formula, method, remark, ΔH_298K for the reaction [eV]
reaction RhH(PF3)4(g) + 23/2 CH3CH(CH3)OH(g) → Rh(s) + 23/2 CH3C(CH3)O(g) + 4 PH3(g) + 12 HF(g), CCSD(T) with measured sublimation enthalpies, -, 14.31
reaction Ru(EtCp)2(g) + 4 HCHO(g) → Ru(s) + 7 C2H2(g) + 4 CO(g) + 6 H2(g), ωB97M-V with measured sublimation enthalpies, this method missed its lab check, 15.99